Calculations on monoclinic cobalt monogermanide with r2SCAN yield a smallest separation between any cobalt atom and another atom of 2.346 Å.